With transition-state theory on r2SCAN+rVV10 (no better than guessing on published processes), we obtain for the initial uptake of HfCl4 after the inhibitor aniline (100 Pa; a layer with a one-molecule gap in each cell wherever it stays) on bare Cu(100) vs. a-SiO₂ (4.1 OH/nm²) (precursor gas at 10 Pa) (remark: this method missed its lab check on sticking probabilities; first steps on ideal surfaces, not a film's selectivity; one patch of a glass that a learned potential made; the limits are for a further step that takes 1 s or no time; the slab has a lower form; this approach missed its lab check on selectivity; uptake on Cu(100) may be too high) a lower limit of log10 of the uptake-rate ratio Cu(100)/SiO₂ at 350 °C of -6.7 and a maximum log10 ratio of uptake rates, Cu(100) over SiO₂, at 350 °C (upper bound) of 0.0.